| compound | symmetry | method | remark | formation enthalpy [eV per atom] |
|---|---|---|---|---|
| AgGaAsBr | Cc | SevenNet-0 (machine-learned potential) | - | -0.29 |
| monoclinic YNbO₄ (yttrium niobate) | P2/c, No. 13 | DFT (PBE) | doubtful: it includes the strain energy of another functional's geometry | -3.23 |